Simulation summary

[MS1] Bi5Fe2O12 (P-1) (remark: not the ground state): density of states within about 0.4 eV of the Fermi energy = 0.333 states/eV per atom, spin polarization ratio near the Fermi energy = -0.79 %, maximum local spin moment = 1.701 Bohr magnetons
[PET-MAD-S 1.6 (machine-learned potential)] Au2In2Bi (Cmc21) (remark: without LO-TO splitting): highest Γ-point phonon frequency = 145 1/cm
[GGA-PBEsol] Pd2PtSc (P4/mmm), neutral antisite Pd on the Sc sublattice, 32-atom simulation cell, with respect to the elemental phases: formation enthalpy = 3.9 eV
[HSE] AgSc4Zn (P4/mmm): calculated Eg = 0.0 eV
[LC-ωPBE] In2MnS2Se2 (C2), neutral missing S atom, 35-atom simulation cell: calculated largest energy gap near the Fermi level = 6.886 eV, calculated energy of the lowest unoccupied state relative to the highest occupied state = 6.886 eV, total spin magnetic moment of the cell = 25 Bohr magnetons, maximum local spin moment = 4.486 Bohr magnetons
[HISS] GaIn2PSb2 (100) (I-4m2), 10.9 Å thick film: CBM depth below vacuum = 3.9 eV
[r²SCAN] Al2RuTi (F-43m), neutral missing Al atom (next to 4 Al and 4 Ti), 32-atom simulation cell: average outward breathing displacement of the defect's nearest neighbours = -0.129 Å, greatest distance moved by any host atom = 0.199 Å
[HSE] BNbO4 (110) (F-43m), 8.1 Å thick film: average nearest-neighbor distance = 1.522 Å, film thickness measured between the outermost atomic centers = 7.843 Å, smallest interatomic separation = 1.255 Å
[r²SCAN] Ir4Al, (100) film, about 9 Å thick ({310} on the underlying cubic axes), with Cu for the outermost Ir: WF = 4.8 eV
[HSE] LiCdPSe4 (I-4), (100) surface, 9.3 Å film: CBM depth below vacuum = 3.5 eV
[HSE06+D3] ordered InSe0.5S0.5 (Pmn21), 2D form, 1 monolayer: average nearest-neighbor distance = 2.550 Å, thickness excluding van der Waals radii = 5.396 Å, cell parameter a = 3.944 Å, lattice parameter b = 6.827 Å
[optB86b-vdW] AsBiSb2Sn2Zn2 (P1): calculated Eg = 0.0 eV